Calculated properties

| compound | symmetry | system | method | N(E) within ~0.2 eV of E_F [states/eV per atom] |
|---|---|---|---|---|
| orthorhombic TaIrSi | Pnma | (110) surface, 4.9 Å thick layer | v2-sregTM | 0.541 |